PBE+D3(BJ) predicts that a (001) slab of ordered Ge0.5Si0.5O2 [C2, no. 5] (19.0 Å thick) has an EA of 5.44 eV. DFT (PBEsol) predicts that a (10-10) slab of zinc telluride [P63mc, no. 186] (7.4 Å thick) has an EA of 3.75 eV. Experiment gives ZnTe (cubic, F-43m) an electron affinity of 3.53 eV (298 K). HSE06@PBE gives a (100) slab of magnesium metasilicate [C2/m, no. 12] (6.3 Å thick) an EA of 2.51 eV. AM05 predicts that a (010) slab of ordered Zr0.5Ti0.5O2 [P21/m, no. 11] (7.7 Å thick) has an EA of 3.49 eV.